Calculated properties

| compound | symmetry | case | functional | remark | result |
|---|---|---|---|---|---|
| chalcopyrite ZnSiAs2 | - | Fe-on-Si substitution, 1/8 substitution | DFT-HSE06 | - | theoretical gap between filled and empty levels 0.000 eV; net spin moment of the cell 4 μB; largest spin moment on one atom 3.638 μB |
| tetragonal AgIn3P2Se2 | P-4m2 | Te-on-P substitution, 1/8 substitution | DFT (LDA) | - | substitution energy 0.59 eV |
| (110)-oriented orthorhombic La2YNi surface | Pnma | 8.6 Å thick layer | DFT (LDA) | - | work function 3.08 eV |
| (010)-oriented orthorhombic V4Pd surface | Fmmm | 4.2 Å thick layer | DFT-PBEsol | - | density of states within about 0.2 eV of the Fermi level 1.185 states/eV per atom |
| (001)-oriented tetragonal Sr2IrN2 surface | I4/mmm | 12.4 Å thick layer | DFT-HSE06 | doubtful: it includes the strain energy of another functional's geometry | surface energy 0.70 J/m² |
| (001)-oriented cubic IrSbTe surface | P213 | 12.8 Å thick layer | DFT-HSE06 | - | ionization potential 5.14 eV |
| rhombohedral Sc4PdAu2Ga | R-3m | Zn-on-Ga substitution, 1/4 substitution | PET-OMAD-S (machine-learned potential) | - | substitution energy 0.41 eV |
| monoclinic ordered Pt2AgSe3.5S0.5 | C2 | pair in the far arrangement | optB86b-vdW | - | density of states within about 0.4 eV of the Fermi level 0.455 states/eV per atom |
| cubic ordered CuI0.25Cl0.75 | P-43m | - | DFT (LDA) | - | bulk modulus 63 GPa |
| (110)-oriented monoclinic HfV2O6 surface | C2/m | 9.7 Å thick layer | HISS | - | net magnetic moment 0.22 μB per atom |
| tetragonal Ti2FeIr2PdAl2 | P-4m2 | neutral Ti antisite on the Ir site (14-fold site), 32 atoms per supercell | r2SCAN+rVV10 | doubtful | density of states within about 0.4 eV of the Fermi level 0.423 states/eV per atom; spin polarisation near the Fermi level 9.65 %; net spin moment of the cell 3.768 μB; largest spin moment on one atom 1.974 μB |
| monoclinic Ag2CdSnTe3Se | Cm | - | TASK | - | hole mass (harmonic mean over directions) 0.210 m_e; median energy of the optical transitions 4.349 eV |
| trigonal SrMnCr2O8 | P-3 | W-on-Cr substitution, 1/6 substitution | CAM-B3LYP | not the ground state | theoretical widest gap near the Fermi level 5.308 eV; theoretical gap between filled and empty levels 5.308 eV; net spin moment of the cell 15 μB; largest spin moment on one atom 4.265 μB |
| monoclinic InGa5Te4S2 | Cm | free-standing 2D crystal, 3 ML | r2SCAN+D3(BJ) | doubtful | electron affinity 4.06 eV |
| orthorhombic AlOCl | Pca21 | free-standing 2D crystal, 2 ML | r2SCAN+D3(BJ) | - | cleavage energy 0.18 J/m² |
| monoclinic SnZnS2 | Cm | free-standing 2D crystal, 1-layer slab | rev-vdW-DF2 | doubtful | electron affinity 4.30 eV |
| tetragonal Mg4Ag3Ga | P4/mmm | Zn-on-Ag substitution (site 2 of 2), 1/12 substitution | DFT-r2SCAN | doubtful: the k-mesh, or the interpolation on it, may be too coarse | lattice constant a 3.311 Å; lattice constant c 13.21 Å |
| GaBNP | P3m1 | (11-20) surface, 9.5 Å film | DFT-PBEsol | - | theoretical smallest direct gap 1.150 eV |
| ZnTe | P6422 | Hg substituting for Zn, 8.33% Hg | DFT-HSE06 | - | lattice constant a 4.333 Å; lattice constant c 9.775 Å; mean distance from the doped site to its 4 nearest neighbours 2.835 Å; change in volume per atom 1.629 % |
| orthorhombic ordered BaMg2In1.5Ga0.5 | C222 | Au-on-In substitution (4-fold site), 1/9 substitution | DFT-PBEsol | - | density of states within about 0.4 eV of the Fermi level 0.594 states/eV per atom |
| CaNiGe | P4/nmm | (100) surface, 6.2 Å film | SCAN+rVV10 | - | work function 3.25 eV |
| monoclinic Sr2CdTeO6 | C2/m | - | DFT-PBEsol | - | shear modulus (Hill average) 35.02 GPa; Young's modulus (Hill average) 95.96 GPa; Poisson's ratio (Hill average) 0.370; longitudinal speed of sound in a polycrystal 5.232 km/s; transverse speed of sound in a polycrystal 2.376 km/s |
| TiV2Se6 | - | neutral Se monovacancy (next to 2 Ti and 1 V) in a sheet, 27 atoms per supercell | HISS | doubtful: this k-mesh is coarse for a metal | work function 6.05 eV |
| cubic Ba2UMnO6 | Fm-3m | W-on-U substitution, 1/4 substitution | PBEsol+U | - | net spin moment of the cell 20 μB; largest spin moment on one atom 4.110 μB |
| (001)-oriented monoclinic VSiO3 surface | C2/c | 9.9 Å thick layer | r2SCAN+D3(BJ)-ATM | not the ground state; doubtful: it includes the strain energy of another functional's geometry | surface energy 1.52 J/m² |
| tetragonal ordered Mg0.4Cd0.6S0.8Te0.2 | I-4m2 | - | PET-OMat-S (machine-learned potential) | - | shear modulus (Hill average) 15.73 GPa; Young's modulus (Hill average) 42.64 GPa; elastic constant C11 79.25 GPa; elastic constant C12 29.28 GPa; elastic constant C13 41.64 GPa; elastic constant C33 58.68 GPa |
| Ga6P5Sb | Cm | (010) surface, 11.7 Å film | DFT-HSE06 | - | theoretical smallest direct gap 1.388 eV |
| orthorhombic LaAu2 | Imma | - | MS-PBEl | - | density of states within about 0.2 eV of the Fermi level 0.729 states/eV per atom |
| hexagonal MnFe6Ge | P-6m2 | neutral O interstitial, 24-atom cell, chemical potentials of the pure elements | DFT-PBEsol | doubtful | formation energy -0.07 eV |
| monoclinic Pt3Ge2Si2 | C2/m | - | DFT-r2SCAN | - | formation energy -0.47 eV per atom |
| (001)-oriented monoclinic FePd2Ni6 surface | C2/m | 10.8 Å thick layer | HISS | doubtful: the run may have ended in a false, metastable or unconverged electronic or spin state | net magnetic moment 1.05 μB per atom |
| orthorhombic ordered CdS0.625Se0.125Te0.25 | Pmm2 | neutral Se antisite on the Te site, 32-atom cell, chemical potentials of the pure elements | MS-B86bl | doubtful: it includes the strain energy of another functional's geometry | formation energy -0.43 eV |